Computed values

Compound & Space group & Case & Theory & Remark & Result & measured \\
\hline
Ti18Al5Sn7N9 & Cm & - & r²SCAN & - & shear modulus G 92 GPa; modulus of elasticity in tension 227 GPa & - \\
NdCo9Si4 & I4/mcm & (110)-oriented surface & RPBE & - & DFT-RPBE adsorption energy E_ads of O -1.03 eV & - \\
inverse spinel Zn2SnO4 & P4_122 & - & r2SCAN+rVV10 & - & average volume per atom 11 A^3/atom & - \\
CuP15 & P-1 & - & HSE06 & - & theoretical band-gap energy 1.8 eV & - \\
Zn6In5GaAs6Te6 & P1 & - & r2SCAN+rVV10 & - & formation energy from the elements -0.4 eV per atom & - \\
CsScTe3 & Cmcm & - & r2SCAN+rVV10 & - & magnetization M 0.0 μ_B/atom & - \\
Sc2BO & Cmcm & - & r²SCAN & - & shear modulus G 115 GPa; modulus of elasticity in tension 277 GPa & - \\
W2B & I4/m & - & r²SCAN & - & density 17.08 g/cc; decomposition energy (negative if stable) -14 meV/atom; cohesion energy 7.64 eV per atom; total DOS at the Fermi energy 0.52 per eV per atom & W2B (tetragonal, I4/mcm): density = 17.09 g/cm³ (theoretical density) \\
In3Se2 & R-3m & - & r2SCAN+rVV10 & - & average volume per atom 26 A^3/atom & - \\
CsRbSc2O4 & P-6m2 & (0001)-oriented surface, another cut of the same face & r2SCAN+rVV10 & may be polar & surface formation energy 2.3 J/m^2 & - \\
YZr4N4 & I4/m & - & r²SCAN & - & specific surface energy of the easiest face in its most favourable termination 1.46 J/m^2; Φ (lowest-energy face, lowest-energy termination) 2.73 eV & - \\
TcSi22O44(PO4) & C2 & - & r²SCAN & - & density 2.77 g/cc; decomposition energy (negative if stable) 61 meV/atom; cohesion energy 6.33 eV per atom & - \\
CuV3O9 & C2/c & - & r²SCAN & - & average volume per atom 15 A^3/atom & - \\
Mg2Ni3Pt & R-3m & (01-12)-oriented surface & r²SCAN & - & work function 4.1 eV & - \\
murdochite-type Mg6MnO8 & - & - & r2SCAN+U & - & formation energy from the elements -2.9 eV per atom & - \\
Mg2ZnAs2 & P3m1 & - & NEVPT2 & - & Co²⁺ ⁴A_2 → ⁴T_1(F) transition energy 0.67 eV; Co²⁺ ⁴A_2 → ⁴T_1(P) transition energy 2.22 eV & - \\
PdGeO3 & Pmma & - & r²SCAN & - & magnetization M 0.0 μ_B/atom & - \\
PdTa4Te4 & Pbam & - & rev-vdW-DF2 & - & density 9.39 g/cc; decomposition energy (negative if stable) 119 meV/atom; total DOS at the Fermi energy 0.73 per eV per atom & - \\
defect chalcopyrite ZnIn2Te4 & - & (103)-oriented surface & r²SCAN & - & surface formation energy 0.4 J/m^2 & - \\
Ti7Al13 & P4/mmm & no spin & r²SCAN & - & formation energy from the elements -0.4 eV per atom & - \\
wurtzite AlAs & P6_3mc & Ge_As & r2SCAN, against HSE06's band edges & - & dopant acceptor level above the VBM 0.26 eV; depth of the defect's deepest level from the nearer band edge 0.26 eV & - \\
Ta3SiC & Cmcm & - & r²SCAN & - & bulk modulus 256 GPa & - \\
NaLiTe & Pnma & Sb_Te & the study of a defect (r2SCAN+rVV10, against HSE06's band edges) & - & formation energy of the defect with the Fermi level at mid-gap, under growth conditions that favour it 0.28 eV & - \\
Ti2Ir2Au2Al & Amm2 & - & r²SCAN & - & average volume per atom 15 A^3/atom & - \\
SnNbO3F & Pna2_1 & (100)-oriented surface & r²SCAN & - & E_vac − E_VBM 6.3 eV & - \\
Ag3Ga2Te5 & C2 & - & r²SCAN & - & bulk modulus 45 GPa & - \\
Ca11Pt2Ge17O48 & P1 & - & HSE06 & - & magnetization M 0.0 μ_B/atom & - \\
Ba2Ge3Si & Pnma & - & r2SCAN+rVV10 & - & formation energy from the elements -0.6 eV per atom & - \\
Ni & P63/mmc & - & r²SCAN & - & theoretical band-gap energy 0.0 eV & Ni (Fm-3m): band gap = 0 eV (a metal, no gap) \\
Ni4Si & I4/m & - & r²SCAN & the magnetic order is undecided & magnetization M 0.0 μ_B/atom & - \\
Ni5MnO6 & C2/m & V_Ni (q = 0), under nickel-rich conditions & r2SCAN+U & - & formation enthalpy 1.4 eV & - \\
Lu2YSiC & Cmcm & - & r²SCAN & - & formation energy from the elements -0.6 eV per atom & - \\